{"compound": "m-hafnium(IV) oxide", "system": "Si_{Hf}, N↑ − N↓ equivalent to 1 μB at q = +1 and 0 μB at q = 0", "method": "HISS", "remark": "the host also self-traps holes; such values missed their lab check", "E_abs for hole photoemission to the valence band from q = +1 (vertical) [eV]": 2.78}